Simulation summary

(01-12) surface of α-AlF3 at its pentacoordinate site, ligand transfer F* + SiHCl(CH3)2 → Cl* + SiHF(CH3)2, which hands Cl to a top Al atom (originally bonded to 5 F), 1.92 nm² cell by HSE06-D3(BJ)//r2SCAN+rVV10 (remark: not checked against measurements) => most strongly bound state energy found, relative to the isolated reactants -1.64 eV
hafnium(IV) silicate (space group No. 141), cobalt hopping between interstitial positions, path: the lowest for long-range travel along one line, charge 0 by r2SCAN meta-GGA (remark: a rival form or path lies close; the supercell may bias an open shell's anisotropy; not checked against measurements) => strain derivative of the migration barrier for biaxial strain in the (001) plane (tensile positive) -58 meV/%, minimum strain derivative of the migration barrier over orientations, uniaxial stress along [100] (tensile strain positive) -42 meV/%, largest (most positive) strain coefficient of the migration energy among orientations, under uniaxial tension along [100] -13 meV/%